Simulation summary

| crystal | system | theory | remark | 0/-1 CTL relative to the Al0.25Ga0.75N VBM [eV] | E_CBM(Al0.25Ga0.75N) − ε(0/-1) [eV] | E_t − E_v (0/-1), a-Si3N4 [eV] | separation between the amorphous Si3N4 conduction-band edge and the 0/-1 trap level, E_C − E_t [eV] |
|---|---|---|---|---|---|---|---|
| vacancy on the Ga site near the interface of Si3N4 on both polar surfaces of Al0.25Ga0.75N | 3.9 Å into Al0.25Ga0.75N from interface 2, N-face Al0.25Ga0.75N (000-1) / Si3N4, 4-fold N coordination | hybrid DFT (HSE06) | one site in one model; a nearby site is lower; a lower state of another sort isn't counted; this method missed its lab check | 1.71 | 2.01 | 1.28 | 3.16 |